{"compound": "B2 LiMg", "space_group": "Pm-3m", "method": "PBEsol", "e-ph-limited resistivity at room temperature, minimised over current direction [μΩ-cm]": 6.84, "maximum-to-minimum directional resistivity ratio": 1.00, "electron-phonon resistivity at 77 K in the Ziman approximation [μΩ-cm]": 0.87, "phonon-limited TCR at room temperature [% per K]": 0.38, "electron momentum relaxation time at room temperature (Drude model) [fs]": 14.5, "unscreened plasma energy ħω_p calculated with the PBEsol functional [eV]": 7.02}
{"compound": "Li3NbOCl5", "space_group": "#65", "method": "r²SCAN+rVV10", "ΔEf [eV per atom]": -2.09}
{"compound": "Hf2Zr3Ir3H", "space_group": "#63", "method": "r2SCAN", "crystal density [g/cm^3]": 13.09, "E_hull (compound itself excluded from the hull) [meV per atom]": 46, "cohesive energy per atom [eV per atom]": 6.75, "D(EF) [per eV per atom]": 0.69}
{"compound": "fluorite protactinium dioxide", "method": "r2SCAN", "crystal density [g/cm^3]": 10.87, "E_hull (compound itself excluded from the hull) [meV per atom]": -100, "cohesive energy per atom [eV per atom]": 7.85, "D(EF) [per eV per atom]": 0.65, "expt.": "density 10.45 g/cm³ (fluorite)"}